{"formula": "Cu(111) with a terrace H density of 1.1 per nm²", "case": "etch step *Cu + *H → CuH(g) (the Cu is an adatom, and takes H from the terrace), periodic surface cell, 0.88 nm² in area", "xc": "transition-state theory on RPBE//r2SCAN+rVV10", "remark": "not checked against measurements; a higher saddle may lie on the way; the products lie above the transition state", "lg(k/s⁻¹) for passage over the barrier at 25 °C": 8.8, "lg(k/s⁻¹) for passage over the barrier at 250 °C": 10.3, "lg(k/s⁻¹) for passage over the barrier at 600 °C": 11.1}
{"formula": "ZrO₂:Ca (3.12 cat%) in the monoclinic P21/c phase with compensating V_O on 1.56% of sites", "case": "polar-phase (001) in-plane lattice, ε∥ = +3%, this phase in its lowest-energy epitaxial orientation, single quasirandom Zr₃₁CaO₆₃ supercell", "xc": "r2SCAN+rVV10", "average transverse effective charge Z*T of Ca [e]": 2.54, "average transverse effective charge Z*T of Zr [e]": 5.26, "average transverse effective charge Z*T of O [e]": -2.63}
{"formula": "rhodium aluminide", "sg": "Pm-3m, #221", "case": "free-standing [100] nanowire (d = 0.95 nm), 16 atoms per unit cell, composition Al₈Rh₈", "xc": "PBEsol on rescaled r2SCAN geometries", "remark": "not checked against measurements", "excess energy with respect to bulk at 0 K [eV per atom]": 0.842, "excess energy per unit nominal surface area at 0 K [J m⁻²]": 2.44}
{"formula": "4H-SiC", "sg": "P63mc", "case": "Ta on C's site, 4H polytype, quasi-cubic (k) C site, charge +1, Ta relaxed off the site", "xc": "r2SCAN", "d(Ta–Si) for the 4th closest Si atom among the neighbours of Ta and of its initial site [Å]": 2.66, "k_stretch(Ta–Si) for the 4th closest Si to Ta among those adjacent to it or to its initial site [eV/Å²]": 5.8}
{"formula": "interstitial O in amorphous In-Ga oxide (In:Ga = 1:2)", "case": "at a site where it rests at charge 0 as a peroxide ion, with O bonded to Ga at 1.83 Å, In at 2.26 Å, and O bonded to In at 2.14 Å, In at 2.45 Å", "xc": "DD-PBE0", "remark": "a learned potential made the glass; not checked against measurements, and a related check on crystals missed; a single hole may be bound too weakly; one site in one model; includes a lasting rearrangement of the glass", "(-/0) charge transition level below the CBM [eV]": 1.28, "(2-/-) charge transition level below the CBM [eV]": 1.96, "acceptor ionization energy (-/0) [eV]": 2.57, "(2-/-) charge transition level above the VBM [eV]": 1.88}
{"formula": "gas-phase dissociative electron attachment e⁻ + AlMe(iBu) → AlMe + iBu⁻", "xc": "CCSD(T)//ωB97X-D3(BJ)", "remark": "not checked against measurements", "0 K thermochemical threshold energy [eV]": 1.56}
{"formula": "polar orthorhombic (Pca21) ZrO2 with Sr on 3.12% of the cation sites and compensating vacancies on 1.56% of the O sites", "case": "(001) film at +2% biaxial strain, one quasi-random Zr31SrO63 cell, lowest unconstrained path found for polarization reversal in 32 formula units", "xc": "r2SCAN", "remark": "not checked against measurements; the path passes a structure below both polar states; its saddle is one of uniform reversal", "switching barrier Eb [meV per formula unit]": 14.0}
{"formula": "La₂Te₅", "sg": "Cmcm, #63", "case": "r2SCAN cell and atomic positions, with b > c > a", "xc": "PBEsol", "remark": "without dispersion, so weakly bound layers or chains may lie too far apart", "ballistic conductance per unit area across the (001) plane [×10¹⁵ S/m²]": 0.419, "ballistic conductance per unit area across the (100) plane [×10¹⁵ S/m²]": 0.419, "ballistic conductance per unit area across the (010) plane [×10¹⁵ S/m²]": 0.00494, "ballistic conductance per unit area across the (110) plane [×10¹⁵ S/m²]": 0.417, "ballistic conductance per unit area across the (101) plane [×10¹⁵ S/m²]": 0.348, "ballistic conductance per unit area across the (011) plane [×10¹⁵ S/m²]": 0.417}
{"formula": "Mo cluster with 3 atoms on Ti(0001)", "case": "lowest-energy isomer identified, without surface reaction", "xc": "RPBE", "remark": "the same calculation in r2SCAN+rVV10 missed its lab check; rests on an intact structure that is metastable against reacting with the surface; the slab's magnetism may be an artefact", "energy released per atom when isolated adatoms aggregate into the cluster (positive if exothermic) [eV]": 0.51, "adatom detachment energy (one atom, final state an isolated adatom) [eV]": 0.75, "excess energy per atom relative to the bulk metal [eV]": 0.95, "average energy per atom needed to remove all atoms of the cluster from the surface to vacuum as free atoms [eV]": 4.70}
{"formula": "lanthanum replacing hafnium paired with a vacancy of oxygen at the 180-degree domain wall on (010) in polar orthorhombic (Pca21) HfO₂", "case": "with the tetragonal pattern reversed and the polar layers in register, which is locally Pbca, charge +1, defect at (0, 0, 0) and (0.25, -0.25, 0.25) of the non-polar parent's cell, 3-fold O site, one defect per 53 Å² of wall, wall moving with oxygen staying in its cation tetrahedron", "xc": "PBEsol on r2SCAN+rVV10 geometries", "remark": "not checked against measurements", "activation energy for motion of an equal area of pristine domain wall [eV]": 1.937}
{"formula": "fluorite-type cobalt disilicide", "sg": "Fm-3m, #225", "case": "defect pair of a missing Co atom and a Nb-on-Co substitution, at the energy minimum of the migration path", "xc": "RPBE", "remark": "a rival form or path lies close; not checked against measurements", "lowest eigenvalue of the elastic dipole tensor (positive for lattice expansion) [eV]": 6.3, "intermediate principal elastic dipole component (sign convention: positive = expansive) [eV]": 11.0, "largest eigenvalue of the defect force-dipole tensor (positive when the defect expands the lattice) [eV]": 11.3}
{"formula": "gaseous Cr(acnac)3", "case": "acnac: 4-methylamino-3-penten-2-onato", "xc": "PBE0-D3(BJ)", "permanent electric dipole moment [D]": 2.22, "E(HOMO) [eV]": -5.17, "theoretical energy difference between the LUMO and the HOMO [eV]": 4.17, "ZPE correction to the electronic energy [kJ/mol]": 1215.1, "standard absolute molar entropy, 298 K [J/(mol K)]": 780, "harmonic frequency of the mode with the highest IR intensity [1/cm]": 1574}
{"formula": "O3≡Si• dangling bond near the SiO₂/Si₀.₅Ge₀.₅(001) interface, with the Si₀.₅Ge₀.₅ pseudomorphically strained to Si", "case": "3.6 Å into the amorphous SiO2 from interface 2, total charge 0, reaction: Si• + HF → Si-F + H", "xc": "RPBE", "remark": "one path at one site in one model; the released atom ends up bonded, not free; more than one step, with one saddle converged; not checked against measurements", "relative energy of the transition state (zero: separated neutral dangling bond and HF gas molecule) [eV]": 0.86}
{"formula": "SiF2 adsorbed on bare NiAl(110)", "case": "coverage 1.08 per nm², intact", "xc": "vdW-DF2", "remark": "the same calculation in r2SCAN+rVV10 missed its lab check", "adsorption energy (negative if bound) [eV]": -1.17}
{"formula": "polar orthorhombic ZrO₂ doped with 12.5% Ce (cation-site basis), dopant-ordered by filling adjacent cation planes perpendicular to the Pca2_1 c axis in turn", "case": "variable-cell relaxation to zero stress, Zr₂₈Ce₄O₆₄ supercell", "xc": "r2SCAN+rVV10", "mass density [g/cc]": 6.159, "ω_eff of the polar phonons [1/cm]": 282}
{"formula": "gas-phase ion-pair formation e⁻ + CuMe2 → CuMe⁺ + CH3⁻ + e⁻", "xc": "B2GP-PLYP-D3(BJ)//ωB97X-D3(BJ)", "remark": "not checked against measurements", "0 K thermochemical threshold energy [eV]": 9.15}
{"formula": "amorphous SiO2 with 4.1 OH per nm²", "case": "reaction O-H* + O-SiH3* → (O)2SiH2* + H2 (later ligand exchange; following O-H* + SiH3(NiPr2) → O-SiH3* + HNiPr2; the grafted Si is bonded to one O of the surface), 1.45 nm² cell", "xc": "rev-vdW-DF2//r2SCAN+rVV10", "remark": "r2SCAN+rVV10 missed its lab check on barriers; one patch of a glass that a learned potential made", "Ea [eV]": 1.18, "reverse reaction barrier relative to the adsorbed product state [eV]": 1.89}
{"formula": "B3-type Al₀.₈₃Sc₀.₁₇N with Y at 2.08% cation-site occupancy", "case": "zero stress, one Al₃₉Sc₈YN₄₈ special quasirandom structure (SQS)", "xc": "LDA", "remark": "not checked against measurements", "ΔE relative to wurtzite [meV per formula unit]": 73.6}
{"formula": "the reaction HCN* → CH* + N* on Rh(111)", "xc": "harmonic transition-state theory on optB88-vdW//rev-vdW-DF2", "remark": "the same calculation in rev-vdW-DF2 missed its lab check on barriers", "base-10 logarithm of the forward reaction rate constant in s⁻¹ at 200 °C": 3.3, "base-10 logarithm of the forward reaction rate constant in s⁻¹ at 300 °C": 4.9, "base-10 logarithm of the forward reaction rate constant in s⁻¹ at 400 °C": 6.1, "300 °C reverse rate constant per site at unit coverages, log10(k/s⁻¹)": -0.7, "log10 of the reactive uptake coefficient per gas-surface collision at T = 300 °C": -0.2}
{"formula": "wurtzite Zn0.67Mg0.33O with Hf on 2.08% of the cation sites and compensating vacancies on 2.08% of the cation sites", "case": "stress-free, one quasi-random Zn30Mg16HfO48 cell", "xc": "r2SCAN", "remark": "not checked against measurements", "electromechanical coupling factor kt² [%]": 19.6}
{"formula": "A-type lanthanum(III) oxide", "case": "W-on-La substitution", "xc": "HSE06", "remark": "a further charge may be stable", "most positive thermodynamically stable charge state [e]": 3, "lowest stable charge state [e]": -3}
{"formula": "otherwise pristine Si(001)-2×1 surface except for one As atom located just underneath the site", "case": "reaction Cl* + H* → HCl(g) (recombinative desorption) at the two atoms of one dimer (Si-Cl and Si-H), slab model with a 2.36 nm² lateral cell", "xc": "rev-vdW-DF2//r2SCAN+rVV10", "remark": "r2SCAN+rVV10 missed its lab check on barriers; a lower path may exist; no saddle was found", "Ea [eV]": 2.65}
{"formula": "antipolar Pbca phase of HfO₂", "case": "pinned to the (111) surface mesh of the polar phase at +3% biaxial strain, own lowest-energy film orientation", "xc": "r2SCAN+rVV10", "remark": "not checked against measurements", "film energy relative to the polar orthorhombic phase (Pca2_1) film [meV per formula unit]": -0.8}
{"formula": "gas-phase dissociative electron attachment e⁻ + Hdmpd → (CH3)2CCHC(CH2)2 + H⁻", "case": "parent molecule: 2,4-dimethyl-1,3-pentadiene", "xc": "r2SCAN-D4//ωB97X-D3(BJ)", "remark": "not checked against measurements", "0 K thermochemical threshold energy [eV]": 2.83}
{"formula": "SnO2 (P42/mnm) with Sb on 4.17% of the Sn sites (1.1×10²¹ cm⁻³)", "case": "periodic array of neutral dopants, at the undoped r2SCAN lattice, no spin-orbit coupling", "xc": "r2SCAN", "remark": "not checked against measurements", "rms electron–defect scattering matrix element of the dopant multiplied by supercell volume Ω, for q = 0.65 Å⁻¹ at 1.50 eV from the conduction band edge [eV Å³]": 92}
{"formula": "3R-MoS2", "sg": "R3m", "case": "interstitial P, with the pure elements as reservoirs", "xc": "HSE06", "remark": "a lower state may be missing; not checked against measurements", "E_form (EF at midgap) [eV]": 2.79, "most stable charge state with the Fermi level at midgap [e]": -1, "energy of formation for net charge 0 with the electron chemical potential at the VBM [eV]": 3.37, "energy of formation for net charge -1 with the electron chemical potential at the VBM [eV]": 3.46}
{"formula": "bare β-Si₃N₄ (0001) surface", "case": "surface N atom (bonded to 3 Si; level with the surface's top heavy atom; one of 3 alike)", "xc": "r2SCAN+rVV10", "remark": "the surface is metastable, as it has a lower form", "interatomic distance between bonded N and Si atoms [Å]": 1.74}
{"formula": "reaction Ti(CH3CH(CH3)O)4* → Ti(CH3CH(CH3)O)3(CH3C(CH3)O)* + H* on Al-terminated Al3Ti(110) precovered with 5.9 CH3 per nm²", "case": "slab area 1.87 × 10⁻¹⁴ cm² per cell", "xc": "optB88-vdW//rev-vdW-DF2", "remark": "the same calculation in rev-vdW-DF2 missed its lab check on clean surfaces' barriers; the barrier may be too low, as DFT didn't follow the whole path; it binds differently on the clean surface", "transition-state destabilization relative to the clean surface, both energies referenced to the gas (positive = less stable) [eV]": 2.52}
{"formula": "iridium", "sg": "Fm-3m, #225", "case": "uniaxial tension along [100] superimposed on a constant hydrostatic pressure of 8 GPa, other stress components relaxed, stress and strain relative to the hydrostatic state", "xc": "RPBE", "remark": "past the first instability in r2SCAN", "tensile Cauchy stress σ at a strain of 12.5% [GPa]": 43.0, "tensile Cauchy stress σ at a strain of 15% [GPa]": 46.3, "tensile Cauchy stress σ at a strain of 17.5% [GPa]": 48.7, "tensile Cauchy stress σ at a strain of 20% [GPa]": 50.1, "tensile Cauchy stress σ at a strain of 22.5% [GPa]": 50.7, "tensile Cauchy stress σ at a strain of 25% [GPa]": 51.1}
{"formula": "aqueous Ge-Sn scission with HF as the etching species (GeF₃-SnH₃ cluster for GeSn)", "case": "3 extra explicit H2O, [etchant] = 1 M, associative pathway", "xc": "r2SCAN-D4/SMD//B3LYP-D4", "remark": "this method missed its lab check; the change with temperature is unreliable", "per-bond log10 TST rate (rate in s⁻¹) for 1 M etchant at T = 80 °C": -12.3}
{"formula": "bare Ru(0001)", "case": "reaction Hf(NMe2)4 → Hf(NMe2)3* + NMe2* (Hf(NMe2)4 = tetrakis(dimethylamido)hafnium) at a full inhibitor layer of thiophene (bound by thiophene → C4H4S*; 2.5 per nm²), 1.57 nm² cell, gas at 10 Pa", "xc": "transition-state theory on optB88-vdW//r2SCAN+rVV10", "remark": "not checked against measurements; from a constrained structure, not a true saddle; with estimated vibrations", "base-10 logarithm of the unimolecular rate constant from the adsorbed state in s⁻¹ at 250 °C": -12.7}
{"formula": "vacant O site near the boundary between non-crystalline Al₂O₃ and non-crystalline In₃GaZn₂O₈", "case": "1.4 Å into the amorphous Al2O3 from interface 2, total charge 0, reaction: the O vacancy + H2 → 2 H on its cations", "xc": "r2SCAN + transition-state theory with a kT/h prefactor", "remark": "one path at one site in one model; the reactants have a lower arrangement; not checked against measurements", "log10 of the ZPE-corrected forward rate constant in s⁻¹ at 125 °C": 5.3, "log10 of the ZPE-corrected forward rate constant in s⁻¹ at 400 °C": 8.6}